DFT results

Na2Zn3Cl8 (R-3m) | r2SCAN meta-GGA | splitting of the top two valence bands: 0.00 eV
orthorhombic Ba5Sb4 (Cmce, #64) | r2SCAN+rVV10 | splitting of the top two valence bands: 0.41 eV
monoclinic AgGa5Se8 (C2, #5) | r2SCAN meta-GGA | splitting of the top two valence bands: 0.08 eV
rhombohedral Cs2K2HgAs2 (R-3m, #166) | r2SCAN+rVV10 | splitting of the top two valence bands: 0.31 eV
trigonal Ba2(OH)2ICl (P3m1, #156) | r2SCAN meta-GGA | splitting of the top two valence bands: 0.00 eV
monoclinic K3SiTe3 (C2/m, #12) | r2SCAN+rVV10 | splitting of the top two valence bands: 0.23 eV
cubic Cs2HgSiF6 (Fm-3m, #225) | r2SCAN meta-GGA | splitting of the top two valence bands: 2.29 eV
spinel Ho2MgSe4 | r2SCAN+rVV10 | splitting of the top two valence bands: 0.00 eV
CsAs2Se3 (Pnma) | r2SCAN+rVV10 | splitting of the top two valence bands: 0.00 eV
triclinic RbBrCl3 (P1, #1) | r2SCAN+rVV10 | splitting of the top two valence bands: 0.06 eV
trigonal CaAg5SbO6 (P-31c, #163) | r2SCAN meta-GGA | splitting of the top two valence bands: 0.00 eV
monoclinic Fr2Te5 (C2/m, #12) | r2SCAN+rVV10 | splitting of the top two valence bands: 0.61 eV